DFT results

Formula	Case	Theory	Remark	Result
interstitial O₂ molecule in a-InGaZnO of composition In:Ga:Zn = 2:1:1	at a site beside a void where it rests at charge 0 as a triplet O2 molecule, with O bonded to no metal, and O bonded to Zn at 2.38 Å, In at 2.63 Å, Fermi level at the conduction band minimum, against O2 gas	DD-PBE0	a learned potential made the glass; not checked against measurements, and a related check on crystals missed; without dispersion; one site in one model	defect formation energy E^f[X^q] for q = 0 1.28 eV; defect formation energy E^f[X^q] for q = -1 0.34 eV; defect formation energy E^f[X^q] for q = -2 -0.87 eV
Al,Y-codoped polar orthorhombic (Pca2_1) Hf₀.₅Zr₀.₅O₂ with Al on 3.12% and Y on 3.12% of the cation sites and compensating vacancies on 1.56% of the O sites	at zero stress, single quasirandom Hf₁₅Zr₁₅AlYO₆₃ supercell without domain walls, tensor axes: 1 long axis, 3 along P (P = 0 in fluorite)	PBEsol	not checked against measurements	elastic tensor component C44 77 GPa; elastic tensor component C55 74 GPa; elastic tensor component C66 111 GPa